DFT results

| formula | space group | case | functional | lowest optical phonon at the zone centre (negative if imaginary) [cm⁻¹] |
|---|---|---|---|---|
| CaAg2GeS4 | I222 | +1.5% axial strain along [100] at fixed cross-section | hybrid DFT (HSE06) | 36.18 |